{"formula": "α-GaN", "case": "uniaxially strained by -3% along [0001]", "xc": "Stillinger-Weber (force field)", "energy relative to the unstrained cell [meV/atom]": 9.912, "uniaxial stress, positive in tension [GPa]": -9.092}
{"formula": "ZB InP", "case": "(001) biaxial strain, ε = +0.75%", "xc": "PET-OMat-S+D3(BJ) (machine-learned potential)", "energy relative to the unstrained cell [meV/atom]": 0.682, "mean in-plane stress, positive in tension [GPa]": 0.581}
{"formula": "InAl2P2As", "sg": "I-4m2", "case": "+1.5% biaxial strain in the (001) plane", "xc": "DFT (PBEsol)", "energy relative to the unstrained cell [meV/atom]": 3.285, "mean in-plane stress, positive in tension [GPa]": 1.530}
{"formula": "6H-SiC", "case": "uniaxially strained by +3% along [0001]", "xc": "Tersoff (force field)", "energy relative to the unstrained cell [meV/atom]": 15.11, "uniaxial stress, positive in tension [GPa]": 15.70}
{"formula": "GeSi3", "sg": "P-4m2", "case": "+2.4% biaxial strain in the (110) plane", "xc": "Tersoff (force field)", "energy relative to the unstrained cell [meV/atom]": 10.45, "mean in-plane stress, positive in tension [GPa]": 3.306}
{"formula": "zinc-blende BeS", "sg": "F-43m", "case": "+1.6% uniaxial strain along [111]", "xc": "PET-MAD-S 1.6 (machine-learned potential)", "energy relative to the unstrained cell [meV/atom]": 2.296, "uniaxial stress, positive in tension [GPa]": 3.134}
{"formula": "cubic TiH2", "case": "(001) biaxial strain, ε = +1%", "xc": "PET-MAD-S 1.6 (machine-learned potential)", "energy relative to the unstrained cell [meV/atom]": 0.385, "mean in-plane stress, positive in tension [GPa]": 0.773}
{"formula": "δ-SnAu", "case": "+3% (11-20) biaxial strain, out-of-plane dimension fixed", "xc": "PET-OMAD-S (machine-learned potential)", "energy relative to the unstrained cell [meV/atom]": 21.75, "mean in-plane stress, positive in tension [GPa]": 4.826}
{"formula": "rock salt TiC", "sg": "Fm-3m", "case": "uniaxial strain ∥ [111]: -1.5%, transverse dimensions constant", "xc": "MEAM (force field)", "energy relative to the unstrained cell [meV/atom]": 3.218, "uniaxial stress, positive in tension [GPa]": -6.445}
{"formula": "B3 AlP", "case": "(001) biaxial strain, ε = -1%", "xc": "GFN1-xTB (tight binding)", "energy relative to the unstrained cell [meV/atom]": 1.366, "mean in-plane stress, positive in tension [GPa]": -1.050}
{"formula": "zinc-blende GaAs", "sg": "F-43m", "case": "+4.5% biaxial strain in the (001) plane, other dimensions held", "xc": "DFT (PBE)", "energy relative to the unstrained cell [meV/atom]": 36.58, "mean in-plane stress, positive in tension [GPa]": 5.029}
{"formula": "tetragonal GaBAs2", "sg": "P-4m2", "case": "(001) biaxial strain, ε = +2%", "xc": "DFT (PBE)", "energy relative to the unstrained cell [meV/atom]": 7.395, "mean in-plane stress, positive in tension [GPa]": 3.134}
{"formula": "tetragonal TiSi3C4", "sg": "P-4m2", "case": "(001) biaxial strain, ε = +2%", "xc": "GFN1-xTB (tight binding)", "energy relative to the unstrained cell [meV/atom]": 8.259, "mean in-plane stress, positive in tension [GPa]": 5.775}
{"formula": "zinc blende BP", "sg": "F-43m", "case": "uniaxially strained by -1.5% along [110]", "xc": "DFT (PBEsol)", "energy relative to the unstrained cell [meV/atom]": 3.259, "uniaxial stress, positive in tension [GPa]": -5.979}
{"formula": "rhombohedral AlGaN2", "sg": "R3m", "case": "(0001) biaxial strain, ε = -0.8%", "xc": "PET-MAD-S 1.6 (machine-learned potential)", "energy relative to the unstrained cell [meV/atom]": 2.083, "mean in-plane stress, positive in tension [GPa]": -3.913}
{"formula": "CsCl-type ZnY", "case": "(001) biaxial strain, ε = -1%", "xc": "SevenNet-0 (machine-learned potential)", "energy relative to the unstrained cell [meV/atom]": 1.236, "mean in-plane stress, positive in tension [GPa]": -0.867}